tetragonal ZrGaZn2 (I4/mmm, no. 139); PET-OMAD-S (machine-learned potential); average volume per atom 16.5 A^3/atom